Simulation summary

DFT (LDA) run on molybdenum ditelluride (MoTe₂), 2D form finished: lattice constant a = 3.467 Å, mean distance to the nearest neighbour = 2.688 Å, height between the outermost atoms = 3.589 Å, shortest distance from Mo to its first shell of neighbours = 2.688 Å, longest distance from Mo to its first shell of neighbours = 2.688 Å
PW91 run on cubic cesium lead bromide, uniaxial strain ε = -0.8% along [111] finished: mean electron mass = 0.22 m_e